Crystal, Case, Functional, Remark, Result
gaseous In(OAc)3, name: tris(acetato)indium, G0W0@ωB97X-D3(BJ)//ωB97X-D3(BJ), not checked against measurements, "binding energy of occupied level 14 (counted from the highest, with levels of like energy grouped) 24.8 eV; binding energy of occupied level 15 (counted from the highest, with levels of like energy grouped) 24.9 eV; binding energy of occupied level 16 (counted from the highest, with levels of like energy grouped) 30.4 eV; binding energy of occupied level 17 (counted from the highest, with levels of like energy grouped) 33.1 eV; binding energy of occupied level 18 (counted from the highest, with levels of like energy grouped) 33.5 eV"
gaseous ZnMe(OCH2CF3), "name: methyl(2,2,2-trifluoroethoxo)zinc", G0W0@ωB97X-D3(BJ)//ωB97X-D3(BJ), not checked against measurements, "binding energy of occupied level 14 (counted from the highest, with levels of like energy grouped) 17.6 eV; binding energy of occupied level 15 (counted from the highest, with levels of like energy grouped) 18.9 eV; binding energy of occupied level 16 (counted from the highest, with levels of like energy grouped) 20.3 eV; binding energy of occupied level 17 (counted from the highest, with levels of like energy grouped) 22.2 eV; binding energy of occupied level 18 (counted from the highest, with levels of like energy grouped) 22.2 eV; binding energy of occupied level 19 (counted from the highest, with levels of like energy grouped) 24.7 eV"
gaseous InMe2(NEt2), name: (diethylamido)dimethylindium, G0W0@ωB97X-D3(BJ)//ωB97X-D3(BJ), not checked against measurements, "binding energy of occupied level 14 (counted from the highest, with levels of like energy grouped) 21.5 eV; binding energy of occupied level 15 (counted from the highest, with levels of like energy grouped) 21.5 eV; binding energy of occupied level 16 (counted from the highest, with levels of like energy grouped) 22.3 eV; binding energy of occupied level 17 (counted from the highest, with levels of like energy grouped) 23.6 eV; binding energy of occupied level 18 (counted from the highest, with levels of like energy grouped) 23.8 eV; binding energy of occupied level 19 (counted from the highest, with levels of like energy grouped) 24.0 eV"